{"compound": "BaMgB2O5", "space_group": "No. 5", "system": "under biaxial strain of -1% in the (100) plane", "method": "SevenNet-0+D3(BJ) (machine-learned potential)", "lowest zone-center optical phonon frequency (negative if imaginary) [cm⁻¹]": 113.0}